At the r2SCANh level, Ga8AsSb7 [Amm2] shows a theoretical maximum bandgap in the neighbourhood of the Fermi energy of 0.788 eV and a theoretical gap between the highest occupied and lowest unoccupied levels of 0.788 eV. At the PET-MAD-S 1.6 (machine-learned potential) level, the (101) facet of tetragonal Pb2Lu [#139] (3.6 Å thin film) shows an E_surf of 0.53 J m⁻².